Simulation summary

crystal & system & theory & remark & result \\
\hline
elementary step CH$_{3}$CH$_{2}$OH(ad) → CH$_{3}$CHOH(ad) + H(ad) on acac-modified Ir(111) (ligand density 3.1 nm⁻²) & 1.61 nm² cell, acac: acetylacetonate & optB88-vdW//rev-vdW-DF2 & the same calculation in rev-vdW-DF2 missed its lab check on clean surfaces' barriers; the layer has a lower arrangement that the search missed; the search may have missed a lower arrangement of the layer & energy barrier for the surface reaction from the adsorbed initial state 1.00 eV; saddle-point energy with respect to the gaseous reactant 0.52 eV \\
reaction Rh(CH2CHCHCH2)(Cp)* → Rh(CH2CHCHCH2)* + (Cp)* on Rh(111) precovered with 12.7 H per nm² & slab cell with a surface area of 1.57 nm² & rev-vdW-DF2 & this method missed its lab check on clean surfaces' barriers; an adsorbate's ring lies on the surface, and has nearly left its metal; an adsorbed state may be short-lived; the top lies below the separated reactants or products & energy barrier for the surface reaction from the adsorbed initial state -0.01 eV \\
the reaction MoH2Cp2* → MoHCp2* + H* on Mo(321) & - & r2SCAN+rVV10//rev-vdW-DF2 & the same calculation in rev-vdW-DF2 missed its lab check; an adsorbate's ring lies on the surface, and has nearly left its metal; the barrier may be too low, as DFT didn't follow the whole path; it probably has a faster way to split & energy barrier for the surface reaction from the adsorbed initial state 0.06 eV \\
surface reaction CH$_{3}$CH$_{2}$OH* → CH$_{2}$CH$_{2}$OH* + H* over Ru(0001) at a Me-amd coverage of 3.1 per nm² & 1.59 nm² cell, Me-amd: N,N'-dimethylacetamidinate & optB88-vdW//rev-vdW-DF2 & the same calculation in rev-vdW-DF2 missed its lab check on clean surfaces' barriers & energy barrier for the surface reaction from the adsorbed initial state 1.19 eV; reverse barrier height, E$_{b}$,rev, from products at infinite separation on the surface 0.55 eV; saddle-point energy with respect to the gaseous reactant 0.66 eV \\
H atom transfer from adsorbed AlH$_{2}$(CH$_{2}$CHCH$_{2}$) to the Al-terminated NiAl(100) surface, leaving AlH(CH$_{2}$CHCH$_{2}$)* & - & optB88-vdW//rev-vdW-DF2 & the same calculation in rev-vdW-DF2 missed its lab check & energy barrier for the surface reaction from the adsorbed initial state 0.43 eV; saddle-point energy with respect to the gaseous reactant -2.85 eV \\
AlH(CH$_{3}$)$_{2}$F* → AlH(CH$_{3}$)$_{2}$* + F* on Al/Ru-terminated RuAl(110) & - & RPBE//rev-vdW-DF2 & the barrier may be too low, as DFT didn't follow the whole path & energy barrier for the surface reaction from the adsorbed initial state 0.76 eV \\